Formula; Symmetry; Method; Result
Ca1 Cu1 Si1; I41md; DFT (r2SCAN); "Cu 3d electron count per atom (filled states) 9.7; mean energy of the filled copper 3d states measured from the Fermi level -3.37 eV; Si 3p electron count per atom (filled states) 3.8; mean energy of the filled silicon 3p states measured from the Fermi level -2.18 eV"
Am1 O6 Sr2 Ta1; P21/c; DFT (r2SCAN); "convex hull distance ΔE_hull 4 meV per atom; E_coh 6.35 eV atom⁻¹; crystallographic density D_x 7.89 g/cm³; ΔH_f (incl. SOC) -3.272 eV atom⁻¹"
Au1 B1 Pd3; C2/m; DFT (r2SCAN); "volume-normalised absorption cross-section of a small spherical particle in water over 400–700 nm 24 μm²/μm³; volume-normalised absorption cross-section of a small spherical particle in water over 700–1350 nm 5.1 μm²/μm³"
Ca6Pd5Zn; Immm; DFT (r2SCAN); "CIE L* 86; CIELAB a* 0.00; b* (CIELAB color) 13; chroma in the CIE L*a*b* colour space 13"
AcAmZr2O7; Imma; DFT (r2SCAN); "m_e*[010] 12 m_e; electron mass parallel to the a-axis 17 m_e"
Ag1 Mn7 O12; Im-3; hybrid DFT (HSE06); calculated energy gap for one spin direction 3.75 eV
Ag1 Al6 Cu5; P2/m; DFT (r2SCAN); "Cu–Al nearest-neighbor distance 2.55 Å; Ag–Al nearest-neighbor distance 2.68 Å"
Ca3Au4; R-3; DFT (r2SCAN); "volume-normalised absorption cross-section of a small spherical particle in water over 400–700 nm 27 μm²/μm³; volume-normalised absorption cross-section of a small spherical particle in water over 700–1350 nm 6.9 μm²/μm³"
Ba3 La1 O9 Rh2; P-3m1; DFT (r2SCAN); "Rh–O nearest-neighbor distance 1.93 Å; La–O nearest-neighbor distance 2.31 Å; Ba–O nearest-neighbor distance 2.84 Å"
As1 P2 Sr1; C2/m; DFT (r2SCAN); "unscreened plasma frequency 0.43 eV; Fermi velocity v_F (rms) 2.82 ×10⁵ m/s; product of resistivity and mean free path 861 ×10⁻¹⁶ Ω m²; ω_p,min 0.31 eV; largest principal plasma frequency 0.52 eV; resistivity–mean free path product along the best axis 537 ×10⁻¹⁶ Ω m²"
Ca2 Zn1; C2/m; DFT (r2SCAN); bulk modulus K 24 GPa
Ag1 Ca1 La1 Se1 Te2; Cmcm; r²SCAN+rVV10; "tellurium 5s band centre (filled states only, valence band top at zero) -10.55 eV; Te 5p electron count per atom (filled states) 4.8; tellurium 5p band centre (filled states only, valence band top at zero) -2.02 eV; Se 4p electron count per atom (filled states) 5.0; selenium 4p band centre (filled states only, valence band top at zero) -2.78 eV"